Ti8C5 (R-3m, #166); r2SCAN meta-GGA (remark: without LO-TO splitting); highest-frequency Γ mode without LO–TO splitting: 701 cm^-1